{"formula": "trigonal O6 Sn1 Sr1 Te1", "sg": "P312, #149", "case": "N incorporated on the O sublattice", "xc": "DFT-HSE06", "trap level Et − Ev (1+/0) [eV]": 1.14, "trap depth Ec − Et (1+/0) [eV]": 3.45, "trap level Et − Ev (0/1−) [eV]": 3.00, "trap depth Ec − Et (0/1−) [eV]": 1.59}
{"formula": "ferroelectric LiNbO3", "sg": "R3c, #161", "case": "Sn incorporated on the Nb sublattice", "xc": "r2SCAN with HSE06 band edges", "remark": "further charges may be stable", "trap level Et − Ev (3+/0) [eV]": 0.96, "trap depth Ec − Et (3+/0) [eV]": 4.07}
{"formula": "tetragonal ordered Mg0.5Zn0.5Te", "sg": "P-4m2, #115", "case": "Zn vacancy", "xc": "DFT-HSE06", "remark": "further charges may be stable", "trap level Et − Ev (2+/0) [eV]": 0.35, "trap depth Ec − Et (2+/0) [eV]": 2.20, "trap level Et − Ev (0/1−) [eV]": 0.83, "trap depth Ec − Et (0/1−) [eV]": 1.72, "trap level Et − Ev (1−/2−) [eV]": 0.86, "trap depth Ec − Et (1−/2−) [eV]": 1.69}
{"formula": "olivine-type Mg2SiSe4", "case": "F incorporated on the Se sublattice, multiplicity 4, Wyckoff letter c, fractional position 0.41, 0.25, 0.26", "xc": "DFT-HSE06", "trap level Et − Ev (1+/1−) [eV]": 2.07, "trap depth Ec − Et (1+/1−) [eV]": 0.99}
{"formula": "tetragonal Ag1 Cd2 In1 S4", "sg": "I-42m, #121", "case": "F incorporated on the S sublattice", "xc": "r2SCAN+rVV10 with HSE06 band edges", "trap level Et − Ev (1+/1−) [eV]": 1.57, "trap depth Ec − Et (1+/1−) [eV]": 0.19}
{"formula": "Ba2(BO3)Br", "sg": "P-3m1", "case": "N on O's site", "xc": "r2SCAN with HSE06 band edges", "trap level Et − Ev (1+/0) [eV]": 0.88, "trap depth Ec − Et (1+/0) [eV]": 4.01, "trap level Et − Ev (0/1−) [eV]": 2.71, "trap depth Ec − Et (0/1−) [eV]": 2.17}
{"formula": "GaGeTe", "sg": "R-3m", "case": "Ga vacancy", "xc": "DFT-HSE06", "remark": "further charges may be stable", "trap level Et − Ev (0/1−) [eV]": 0.03, "trap depth Ec − Et (0/1−) [eV]": 0.87, "trap level Et − Ev (1−/3−) [eV]": 0.80, "trap depth Ec − Et (1−/3−) [eV]": 0.10}
{"formula": "triclinic Al4 O11 Y4", "sg": "P1, #1", "case": "O vacancy, at (0.22, 0.84, 0.71), Wyckoff 1a", "xc": "DD-RSH-CAM", "remark": "The perfect crystal gains by a distortion that a defect or a carrier set off in another calculation, so it is probably unstable at 0 K, and these numbers are for the undistorted form", "trap level Et − Ev (1−/2−) [eV]": 2.83, "trap depth Ec − Et (1−/2−) [eV]": 0.60}
{"formula": "tetragonal Ba1 Mo4 O16 P2", "sg": "I-42m, #121", "case": "Pr incorporated on the Ba sublattice", "xc": "DFT-HSE06", "remark": "further charges may be stable; 4f levels left out", "trap level Et − Ev (1+/0) [eV]": 2.16, "trap depth Ec − Et (1+/0) [eV]": 1.05, "trap level Et − Ev (0/1−) [eV]": 2.84, "trap depth Ec − Et (0/1−) [eV]": 0.37}
{"formula": "monoclinic Cl2 H6 Mg1 N2", "sg": "C2/m, #12", "case": "Mn incorporated on the Mg sublattice", "xc": "DD-RSH-CAM", "remark": "further charges may be stable; The perfect crystal gains by a distortion that a defect or a carrier set off in another calculation, so it is probably unstable at 0 K, and these numbers are for the undistorted form", "trap level Et − Ev (2+/1+) [eV]": 0.09, "trap depth Ec − Et (2+/1+) [eV]": 8.58, "trap level Et − Ev (1+/0) [eV]": 2.12, "trap depth Ec − Et (1+/0) [eV]": 6.55}
{"formula": "zinc blende Si0.5Ge0.5", "sg": "F-43m, #216", "case": "pair made of As incorporated on the Si sublattice and a Si vacancy, ordered alloy structure", "xc": "DFT-r2SCAN", "remark": "As_Si–v_Si(-2) can rearrange into a lower defect; As_Si–v_Si(-3) can rearrange into a lower defect", "trap level Et − Ev (2−/3−) [eV]": 0.84}
{"formula": "alpha-quartz SiO2", "sg": "P3221", "case": "B on Si's site next to interstitial Cu", "xc": "DFT-HSE06", "remark": "the host may rearrange around B_Si–Cu_i(-2)", "trap level Et − Ev (0/2−) [eV]": 6.62, "trap depth Ec − Et (0/2−) [eV]": 1.17}